When Sc2AsSe (P6_3/mmc) is calculated with LAK (remark: doubtful: it includes the strain energy of another functional's geometry), the energy of formation is -1.6 eV per atom.

We ran DFT (LDA) on CdH2F4 (Fddd) (remark: doubtful: it includes the strain energy of another functional's geometry) and found that its energy of formation is -2.1 eV per atom.

We ran r²SCAN+D3(BJ)-ATM on Cd6S5Se (C222) and found that its energy of formation is -0.8 eV per atom.

We ran WC on Pb4Si4Ge5C3 (Imm2) (remark: doubtful: it includes the strain energy of another functional's geometry) and found that its energy of formation is 0.5 eV per atom.

We ran DFT-HSE06 on Ga5NPAs3 (Imm2) and found that its energy of formation is -0.3 eV per atom.

When InAlGa2P2Sb2 (P1) is calculated with MS2 (remark: doubtful: it includes the strain energy of another functional's geometry), the energy of formation is -0.3 eV per atom.

We ran r²SCAN+rVV10 on ordered Sn0.75Ge0.25Se (Cmc2_1) and found that its energy of formation is -0.4 eV per atom.

We ran DFT-PBEsol on Cd2Hg4Zn6Te3Se9 (Fmm2) and found that its energy of formation is -0.4 eV per atom.

We ran DFT-PBEsol on Cs2CdSbH (P2_1/m) and found that its energy of formation is -0.3 eV per atom.

We ran MACE-MPA-0 (machine-learned potential) on Cu8In6Sn6BiSb3 (Pm) and found that its energy of formation is 0.0 eV per atom.

When the zirconium tin oxide ZrSnO4 (I4_1md) is calculated with DFT-HSE06, the energy of formation is -2.6 eV per atom.

We ran optB88-vdW on Ta4NbGe3 (I4/mcm) (remark: doubtful: it includes the strain energy of another functional's geometry) and found that its energy of formation is -0.3 eV per atom.

When Ti3Au4 intermetallic (I4/mmm) is calculated with DFT-PBEsol, the energy of formation is -0.5 eV per atom.

When the strontium iridium germanide Sr2IrGe (R3m) is calculated with DFT-PBEsol, the energy of formation is -0.5 eV per atom.

When HfZr5MnZn5 (Imm2) is calculated with SevenNet-0 (machine-learned potential), the energy of formation is -0.2 eV per atom.

When Pb6Te3Se2S (Pmm2) is calculated with PET-OMat-S (machine-learned potential), the energy of formation is -0.5 eV per atom.